Simulation summary

1. ordered Ge$_{2.5}$Si$_{0.5}$N$_{4}$ (Pm), +2% biaxial (100) strain at constant perpendicular cell length: DFT (PBEsol) average electron effective mass 0.26 m₀
2. ordered Hf$_{0.5}$Ti$_{0.5}$O$_{2}$ (Pmn2$_{1}$), under 2 GPa: vdW-DF-C09 (remark: doubtful) average electron effective mass 1.53 m₀